First-principles data

With r²SCAN+D3(BJ)-ATM, we obtain for a selenium atom occupying a sulfur lattice site (SeS) in Mg$_2$CuGaS$_4$ (space group I$\bar{4}$2m) (1 in 16) (remark: doubtful: it includes the strain energy of another functional's geometry) a substitution energy E$_{sub}$ of 0.51 eV.